hybrid DFT (HSE06) run on Ba2SiTeSe3 (P21/m, #11) finished: calculated band gap = 2.73 eV
HSE06+D3 run on C20H8S2 (P21/c), at 6 GPa finished: calculated band gap = 2.54 eV
MS-PBEl run on Ba2SrGaO (P4/mmm, #123) finished: calculated band gap = 0.00 eV
mBEEF run on W2TiSe4Te2 (P3m1) finished: calculated band gap = 0.00 eV
hybrid DFT (HSE06) run on MgIn2SiN4 (I-42m, #121), +0.8% biaxial strain in the (001) plane finished: calculated band gap = 2.45 eV
hybrid DFT (HSE06) run on KRhSe2 (R-3m, #166), +2% uniaxial strain along [0001], other dimensions held finished: calculated band gap = 1.82 eV
r²SCAN+D3(BJ) run on C5H8O3S2 (P21/c, #14), at 1 GPa finished: calculated band gap = 3.13 eV
r²SCANh run on PbGe3Te4 (R3m) finished: calculated band gap = 1.11 eV
HSE12 run on MgBe3Ge4P8 (C2, #5) finished: calculated band gap = 1.99 eV
vdW-DF-C09 run on NbAu6Zn (P4/mmm, #123) finished: calculated band gap = 0.00 eV
mBEEF run on NaLiCoS2 (Cm, #8) finished: calculated band gap = 1.28 eV
SCAN+rVV10 run on K2LaYO4 (P2/m, #10) finished: calculated band gap = 3.97 eV